Simulation summary

At the MACE-MPA-0 (machine-learned potential) level, VWFe2Co8 (P-4m2) shows an elastic modulus C44 of 115.5 GPa, a Poisson's ratio (Hill) of 0.306, a v_L (polycrystal) of 6.228 km/s, a speed of sound (shear waves, polycrystal) of 3.294 km/s and a Debye temperature from elastic wave velocities of 482.1 K.
According to LDA, NiCo₂Sn₂ (#51) has a D(E) averaged from about 0.2 eV below to about 0.2 eV above E_F of 0.863 states/eV per atom and a maximum local spin moment of 0.000 Bohr magnetons.
According to PBEsol, HfTaZr (#156) has an E_f of 0.12 eV atom⁻¹.
At the PBEsol level, Fe4CoNi2 (Fmm2) shows a maximum first-shell Co–neighbour separation r_max of 2.423 angstrom.
At the PBEsol level, CsGeO₆Cl (#149) shows a bulk modulus B of 66 GPa.
At the PET-OMat-S (machine-learned potential) level, ZnIn4Sb4S (R3m) shows an E_f of -0.15 eV atom⁻¹.
At the PBEsol level, Sc₂Pd₃ZnSi₄ (#115) shows an E_f of -0.76 eV atom⁻¹.
According to PBEsol, BaMnOsO₆ (#162) has a net magnetization of 0.24 μB per atom.
At the MACE-MPA-0 (machine-learned potential) level, PdAuAg₂ (#164) (remark: without LO-TO splitting) shows a highest Γ-point phonon frequency of 181 cm^-1.
According to r²SCAN, TiNb3CN3 (R3m) has a computed VBM–CBM gap of 0.00 eV.
According to PBEsol, Ag₃TlGa₂Te₆ (#82) has a lowest ω_opt(Γ) (< 0 if imaginary) of 25.12 cm^-1.
According to r²SCAN, alpha-CdIn₂Se₄ (on the lattice of MgIn2Se4) has an elastic modulus C33 of 47.37 GPa, an elastic modulus C44 of 23.44 GPa, a Poisson's ratio (Hill) of 0.302, a v_L (polycrystal) of 3.343 km/s, a speed of sound (shear waves, polycrystal) of 1.782 km/s and a Debye temperature from elastic wave velocities of 193.8 K.
At the r2SCAN+D3(BJ) level, Sn₂O₃H₂ (#148) shows a median photon energy of the optical transitions of 7.660 eV.
At the LDA level, ZrPtPb (F-43m) shows a lowest ω_opt(Γ) (< 0 if imaginary) of 146.2 cm^-1.
At the DD-RSH-CAM level, SrBi₂O₆ (#162) (at 7.5 GPa) shows a computed VBM–CBM gap of 4.24 eV. Experiment gives SrBi2O6 (P-31m) at ambient pressure an optical gap of 2.0 eV (diffuse reflectance).
According to r²SCAN, CaBi2O6 (P-31m) (-0.5% biaxial strain in the (10-10) plane) has a strain energy of 0.445 meV/atom and an average in-plane normal stress (+ tensile, − compressive) of -0.696 GPa.